* gaseous InMe3(NCMe)⁺, doublet, cation of: (acetonitrile)trimethylindium: ωB97X-D3(BJ) net atomic charge of indium in the Hirshfeld scheme 0.67 e, minimum Hirshfeld partial charge on any one CH3 ligand -0.07 e, most positive methyl ligand charge (Hirshfeld) 0.19 e, Hirshfeld charge on the acetonitrile ligand 0.28 e, Hirshfeld spin population on the In atom 0.12, lowest Hirshfeld spin population among the CH3 ligands 0.04
* Si(111), with one H on each top Si atom, etch step H(g) → H (on its neighbour Si), with none of the surface's bonds parted (the first reaction of H• near the Si-Si back bond of (*Si)3SiH), 1.15 nm² cell: HSE06-D3(BJ)//r2SCAN+rVV10 with a CCSD(T) cluster correction (remark: not checked against measurements) reaction energy from the separated reactants to the product -0.19 eV
* OH-terminated amorphous SiO₂ (4.1 OH nm⁻²), reaction [C4H7O2]* + MoO2Cl2 → Cl* + [C4H7O2]MoO2Cl at a full inhibitor layer of butanoic acid (bound by nPrCOOH + OH* → C4H7O2* + H2O; 3.4 per nm²), cell footprint 1.45 nm²: r2SCAN+rVV10 (remark: one patch of a glass that a learned potential made; the slab has a lower form) Bader charge of the reacting Si atom at the transition state 3.23 e, Bader charge of the reacting O atom at the transition state -1.27 e, Bader charge of the reacting Mo atom at the transition state 2.56 e, Bader charge of the reacting Cl atom at the transition state -0.67 e
* O interstitial in low-density amorphous InGaZnO₄ (4.75 g/cm³), site with a peroxide configuration at q = 0, O–Ga bonds of 1.90 and 1.95 Å on one O, O–Zn of 2.07 Å and O–In of 2.33 Å on the other: DD-PBE0 (remark: a learned potential made the glass; not checked against measurements, and a related check on crystals missed; a single hole may be bound too weakly; one site in one model) (0/-) acceptor level below the conduction band 1.57 eV, (-/2-) double acceptor level below the conduction band 1.82 eV, (0/-) acceptor level above the valence band 2.70 eV, (-/2-) double acceptor level above the valence band 2.45 eV
* Cl-terminated Si₀.₅Ge₀.₅(100)-(2×1) (one Cl per dimer atom) after adsorption of 0.8 O atoms/nm², removal of one surface atom as GeO(g), simulation cell with a 1.23 nm² cross-section parallel to the surface: r2SCAN+rVV10 (remark: not checked against measurements; a rebuilt layer, which a real surface needn't reach; an upper bound; one random arrangement of the alloy) minimum removal energy over the sites sampled, any ligands coming from the surface 5.56 eV
* monoclinic zirconium(IV) oxide (#14), Zr-site Ti (Ti_{Zr}), charge +1, spin 1/2, about C1 symmetry, nucleus: O with 3 Zr at 2.04 to 2.17 Å, 2.77 Å from the atom with the most spin: PBEsol on HSE06 geometries (remark: a lower, rearranged state exists) Fermi contact hyperfine coupling a_iso of ¹⁷O -4.46 MHz, ¹⁷O dipolar hyperfine coupling T (A∥ = a_iso + 2T) -9.13 MHz, oxygen-17 quadrupole coupling constant (QCC) 1.01 MHz, spin density integrated over the atom's Voronoi cell 0.058 electrons
* the aqueous cleavage of the Si-N bond of Si(NH2)2(OH)-NHSiH3 (a cluster model of silicon nitride) by H2F3⁻, 3 further explicit waters, etchant at 1 mol/L, associative path: r2SCAN-D4/SMD//B3LYP-D4 (remark: this method missed its lab check) G_rel of the reactant complex (RC) at 25 °C, with the infinitely separated reactants set to zero -15.2 kJ mol⁻¹, ΔG‡(TS1) vs. separated reactants (Si–F formation, 25 °C) 4.8 kJ mol⁻¹, ΔG of the first intermediate (adduct) vs. separated reactants at 25 °C -52.6 kJ mol⁻¹, ΔG‡ of TS2 (2 H transfers) measured from the separated reactants at 25 °C -40.2 kJ mol⁻¹, G(INT2, adduct) − G(separated reactants) at 25 °C -59.2 kJ mol⁻¹, free energy of the Si–F bond-forming transition state TS3 relative to the isolated reactants at 25 °C -19.9 kJ mol⁻¹
* bare Ru(0001), reaction [CHO2]* + Ru(tmm)(CO)3 → [CHO2]Ru(tmm)(CO)2* + CO (Ru(tmm)(CO)3 = tricarbonyl(trimethylenemethane)ruthenium) at a full inhibitor layer of HCOOH (bound by HCOOH → CHO2* + ½ H2; 7.6 per nm²), 1.57 nm² cell, gas at 10 Pa: transition-state theory on rev-vdW-DF2//r2SCAN+rVV10 (remark: not checked against measurements; an unconfirmed saddle; with estimated vibrations) base-10 logarithm of the per-site net rate in s⁻¹ at 150 °C, assuming no competing reactions -23.4, base-10 logarithm of the per-site net rate in s⁻¹ at 250 °C, assuming no competing reactions -19.2, base-10 logarithm of the per-site net rate in s⁻¹ at 350 °C, assuming no competing reactions -16.3
* isolated system of one neutral manganese atom and one neutral mercury atom, energetically lowest electronic state obtained: scalar-relativistic r2SCAN highest occupied molecular orbital (HOMO) energy at r = 1.3 Å -4.16 eV, highest occupied molecular orbital (HOMO) energy at r = 1.4 Å -3.71 eV, highest occupied molecular orbital (HOMO) energy at r = 1.5 Å -3.96 eV, highest occupied molecular orbital (HOMO) energy at r = 1.6 Å -3.55 eV, highest occupied molecular orbital (HOMO) energy at r = 1.8 Å -3.36 eV, highest occupied molecular orbital (HOMO) energy at r = 2 Å -3.19 eV
* BH₂ on B-precovered Ir(111) (21.3 B/nm²), 1.03 nm² of surface per periodic cell: RPBE//rev-vdW-DF2 (remark: the same calculation in rev-vdW-DF2 missed its lab check on clean surfaces; the search may have missed a lower arrangement of the layer) formation energy ΔEf with respect to gaseous BH₃ and H₂ -1.85 eV, adsorption energy relative to that on the clean surface (positive = destabilized) -0.10 eV
* NEt3 adsorbed on hydroxylated monoclinic HfO2(-111), with 2.3 terminal OH and 2.3 bridging OH per nm², coverage 0.76 × 10¹⁴ cm⁻², molecular state: r2SCAN+rVV10 shortest bond length between an N atom of the adsorbate and an Hf atom of the surface 2.62 Å, largest C-N bond length change upon adsorption 0.037 Å, largest C-H bond length change upon adsorption -0.017 Å
* the gas-phase reaction InCl2Br → InCl2 + Br: PBE0-D3(BJ) (remark: not checked against measurements) bond dissociation energy at 298 K (as an enthalpy) 304.8 kJ mol⁻¹, reaction entropy at a temperature of 298 K and a pressure of 1 bar 132 J/(mol K)
* amorphous In-Ga oxide (In:Ga = 1:2), In atom (bonded to 6 O; 3.77 Å from the defect) at an O vacancy holding one H (charge +1; as H on metal; the missing O was bonded to 1 In and 3 Ga; nearest metals Ga at 2.1 Å, Ga at 2.1 Å, In at 2.2 Å, Ga at 2.4 Å and Ga at 3.2 Å): HSE06 on r2SCAN geometries (remark: such values missed their lab check, which had only other elements; a learned potential made the glass; the sign means little, as η is near 1) ¹¹⁵In NQCC (C_Q) -256 MHz
* the second transition state in the aqueous oxidation of the Si-H bond of Si(NH2)3-H (a cluster model of hydrogen-rich nitride or polysilazane) by peracetic acid, 3 further explicit waters, etchant at 1 mol/L, multistep oxidation; at this point: H-O forms, Si-H breaks and O-O breaks: ωB97M-V/SMD//B3LYP-D4 Wiberg bond order (WBO) of the silicon–hydrogen bond to the leaving group 0.55, IAO charge on the central Si atom 1.58 e, intrinsic atomic orbital (IAO) charge of the departing hydrogen -0.16 e
* adsorbate-free W(100), one impact of a neutral 8 eV He atom, incident along the normal, on a line that passes 0.70 Å from W at the top and 1.57 Å from W 1.5 Å below the top, slab at 0 K: r2SCAN molecular dynamics (remark: not checked against measurements; one trajectory, not a mean) number of slab bonds that remain broken 0.00
* a-InGaZnO (In:Ga:Zn = 10:1:1), 16 O atoms (those within 4 Å of the defect) at an O vacancy holding one H (charge -1; as H on metal; the missing O was bonded to 3 In; nearest metals Ga at 1.6 Å, In at 2.1 Å, In at 2.1 Å, In at 2.2 Å and In at 3.9 Å): r2SCAN (remark: not checked against measurements; a learned potential made the glass; it may ionize in a larger cell; metals trap two of the electrons, and in HSE06 such forms are almost never as stable as charge +1; without the cell's charged background, about 0.2 eV higher per unit of positive charge) site-averaged initial-state O 1s CLBE shift relative to the same sites without the defect 0.06 eV